Au3CuSn4 (C2/m); PBEsol; lattice constant a 13.05 Å; lattice parameter b 4.311 Å; unit cell dimension c 7.397 Å; crystallographic density D_x 10.93 g/cc; average distance from each atom to its closest neighbor 2.711 Å; β (conventional cell) 124.4 °